| formula | symmetry | case | theory | theoretical minimum direct band gap [eV] |
|---|---|---|---|---|
| CuAu-I AlGaAs₂ | - | - | HSE06@PBE | 1.554 |
| WMoS₄ | - | two-dimensional (2D) nanosheet, uniaxial strain of +1.5% parallel to the shortest primitive vector | HSE06 hybrid DFT | 2.160 |
| SbAlO₃ | P4mm | 2 GPa | HSE06@PBE | 2.953 |
| KBiZr₂O₆ | Pmm2 | 2.5 GPa | GGA-PBE | 3.414 |